Simulation summary

DFT-PBEsol run on cubic Sc3CuO (No. 221) finished: free-carrier plasma energy averaged over all directions = 2.693 eV, (ρλ)_avg over directions = 16.36 10⁻¹⁶ Ω m², ν (Hill average) = 0.250, isotropic aggregate V_P = 6.694 km s⁻¹, isotropic aggregate V_S = 3.863 km s⁻¹, Debye characteristic temperature from elastic data = 509.7 K
DFT-r2SCAN run on orthorhombic PtRh2Al4 (No. 65) finished: volume = 14.9 A^3/atom
SOGGA11 run on tetragonal niobium arsenide (No. 109), (100) plane strained biaxially by +2.4% finished: lowest zone-center optical phonon frequency (negative if imaginary) = 132.5 cm^-1
DFT-PBEsol run on rhombohedral Ba3Lu4O9 (No. 146), (10-10) plane strained biaxially by -2.4% finished: ε(0) = 23.7
SevenNet-l3i5 (machine-learned potential) run on Zr2Cu3In2 (R-3m) finished: shear modulus (VRH average) = 13.73 GPa, Hill-averaged Young's modulus = 39.12 GPa, single-crystal elastic constant C11 = 115.5 GPa, single-crystal elastic constant C12 = 83.11 GPa, single-crystal elastic constant C13 = 70.54 GPa, single-crystal elastic constant C33 = 106.4 GPa
GAM run on monoclinic Cd3Sn3BiAs2Sb3 (No. 8) finished: N(E) within ~0.4 eV of E_F = 0.239 states/eV per atom, alloy formation enthalpy from the R3m parent compounds CdSnAsSb and CdSnBiSb = 2.097 meV/atom
HISS run on orthorhombic Cu2In (No. 63) (remark: without LO-TO splitting) finished: highest-frequency Γ mode without LO–TO splitting = 204 cm^-1
PBEsol+D3 run on HgGa2S2Se2 (C2), at 1 GPa finished: computed energy gap = 1.40 eV
r2SCAN+SOC run on BaOsO3 (Pm-3m) finished: N(E) within ~0.2 eV of E_F = 0.637 states/eV per atom
DFT-HSE06 run on tetragonal Ti2WSi2 (No. 127) (remark: without LO-TO splitting) finished: highest-frequency Γ mode without LO–TO splitting = 501 cm^-1
PET-MAD-S 1.6 (machine-learned potential) run on tetragonal HfPt2In (No. 123) (remark: doubtful: it relaxed to a cell whose proportions differ from the given one's by over 8%) finished: volume = 18.2 A^3/atom
DFT-PBEsol run on scheelite-type yttrium orthovanadate finished: shear modulus (VRH average) = 60.62 GPa, Hill-averaged Young's modulus = 160.8 GPa, single-crystal elastic constant C11 = 250.3 GPa, single-crystal elastic constant C12 = 127.3 GPa, single-crystal elastic constant C13 = 104.0 GPa [measured: YVO4 (I41/amd): Young's modulus 133 GPa]
DFT (LDA) run on rhombohedral Zr3N2 (No. 166) finished: N(E) within ~0.2 eV of E_F = 0.563 states/eV per atom
DFT-PBEsol run on tetragonal ordered BaSr0.5Ca3.5Cd (No. 107) finished: volume = 39.5 A^3/atom
SCAN+rVV10 run on tetragonal ordered LiIn0.5Ga0.5Se2 (No. 82), under 3 GPa finished: volume = 22.8 A^3/atom
DFT-r2SCAN run on trigonal BaPb2 (No. 164) finished: density = 8.029 g/cc, mean nearest-neighbor separation = 3.249 Å, unit-cell edge length a = 4.924 Å, cell length c = 5.434 Å, mean Pb-site bond distance (CN = 3) = 3.111 Å